DFT results

## Fe2CoPd3 in P4/mmm, (110) surface, 7.5 Å film
PBEsol results
average DOS within approximately ±0.2 eV of the Fermi level: 0.965 states/eV per atom
spin polarization near E_F: -75.86 %
largest on-site spin moment: 3.156 μ_B

## MgZrNi2, (010) slab, ~10 Å thick, indexed on the ordered crystal's axes
r²SCAN results
average DOS within approximately ±0.2 eV of the Fermi level: 0.723 states/eV per atom

## ZrCrAlC (11-20) surface in P-6m2, hexagonal, 4.6 Å thick layer
PBEsol results
average DOS within approximately ±0.2 eV of the Fermi level: 0.550 states/eV per atom
largest on-site spin moment: 0.000 μ_B

## Ca4Pt3Ag in R-3m, (10-10) surface, 5.7 Å film
HSE06 results
average DOS within approximately ±0.2 eV of the Fermi level: 0.299 states/eV per atom